* Cs2AgAuCl4F2 (Fmmm): SevenNet-l3i5+D3(BJ) (machine-learned potential) (remark: doubtful: the cell and its end members may not have kept one structure) mixing enthalpy with respect to I4/mmm Cs2AgAuF6 and I4/mmm Cs2AgAuCl6 22.30 meV/atom